DFT results

InGa2Al3As4Sb2 (Cm) by HSE06 (remark: doubtful: it includes the strain energy of another functional's geometry) -> mixing energy relative to In3Al3As4Sb2 and Ga3Al3As4Sb2 in the Cm structure 0.187 meV per atom